First-principles data

Mo2Fe3Si in R-3m by OFR2 => volumetric mass density 8.76 g/cm^3, DOS(E_F) 0.77 per eV per atom
bismuth gallium sulfide BiGa2S4 in #126 by r²SCAN+rVV10 => volumetric mass density 4.71 g/cm^3, decomposition energy (negative if stable) -27 meV/atom, energy of cohesion 3.71 eV per atom
intermetallic HfTa4Re5 in #123 by DFT (r2SCAN) => volumetric mass density 18.55 g/cm^3, decomposition energy (negative if stable) 3 meV/atom, energy of cohesion 8.08 eV per atom, DOS(E_F) 0.52 per eV per atom
intermetallic Ti6TlBi in #38 by DFT (r2SCAN) => volumetric mass density 7.76 g/cm^3, decomposition energy (negative if stable) 24 meV/atom, energy of cohesion 4.17 eV per atom, DOS(E_F) 0.74 per eV per atom
intermetallic Ag5AuCd4 in #2 by DFT (r2SCAN) => volumetric mass density 10.69 g/cm^3, decomposition energy (negative if stable) 12 meV/atom, energy of cohesion 2.29 eV per atom, DOS(E_F) 0.27 per eV per atom
Al2O3 in Pna21 by DFT (r2SCAN) => volumetric mass density 3.77 g/cm^3, decomposition energy (negative if stable) 25 meV/atom, energy of cohesion 6.42 eV per atom [experiment: density 3.72 g/cm³ (κ); Al2O3 (phase not stated): cohesive energy 730 kcal/mol]
gadolinium palladium silicide Gd3Pd4Si4 in #71 by DFT (r2SCAN) => volumetric mass density 8.06 g/cm^3, decomposition energy (negative if stable) 11 meV/atom, energy of cohesion 5.25 eV per atom, DOS(E_F) 0.54 per eV per atom
intermetallic NdMgBi2 in #129, without spin polarization by r²SCAN+rVV10 => volumetric mass density 8.47 g/cm^3, DOS(E_F) 0.558 per eV per atom
zirconium niobium carbide Zr2Nb2C3 in #12 by DFT (r2SCAN) => volumetric mass density 6.95 g/cm^3, decomposition energy (negative if stable) -7 meV/atom, energy of cohesion 7.56 eV per atom, DOS(E_F) 0.30 per eV per atom
strontium manganese molybdenum oxide Sr2MnMoO6 in #139 by DFT (r2SCAN) => volumetric mass density 5.72 g/cm^3, decomposition energy (negative if stable) 18 meV/atom, energy of cohesion 5.61 eV per atom [experiment: Sr2MnMoO6 ((NH4)3FeF6 type, Fm-3m): density 5.516 g/cm³ (X-ray density)]
scandium silicide Sc5Si6 in #65 by r²SCAN+rVV10 => volumetric mass density 3.36 g/cm^3, decomposition energy (negative if stable) 27 meV/atom, energy of cohesion 5.33 eV per atom, DOS(E_F) 0.369 per eV per atom
aluminum telluride AlTe in #194 by r²SCAN+rVV10 => volumetric mass density 4.09 g/cm^3, decomposition energy (negative if stable) 2 meV/atom, energy of cohesion 3.56 eV per atom
Na2[B(OH)4]Cl in #129 by DFT (r2SCAN) => volumetric mass density 2.13 g/cm^3, decomposition energy (negative if stable) -2 meV/atom, energy of cohesion 4.23 eV per atom [experiment: density 2.08 g/cm³ (teepleite, from X-ray cell)]
Cu4AuAl in C2/m by DFT (r2SCAN) => volumetric mass density 10.22 g/cm^3, decomposition energy (negative if stable) 13 meV/atom, energy of cohesion 3.92 eV per atom, DOS(E_F) 0.29 per eV per atom
SbTe5 in P2/m by optB86b-vdW => volumetric mass density 6.60 g/cm^3, decomposition energy (negative if stable) 42 meV/atom, DOS(E_F) 0.50 per eV per atom
Ca5B3N6 in #229 by DFT (r2SCAN) => volumetric mass density 2.66 g/cm^3, decomposition energy (negative if stable) 41 meV/atom, energy of cohesion 5.39 eV per atom, DOS(E_F) 0.38 per eV per atom